DFT results

crystal, symmetry, functional, harmonic mean of the directional hole effective masses [mₑ]
Al3Ba6InO12, Amm2, DFT-r2SCAN, 1.370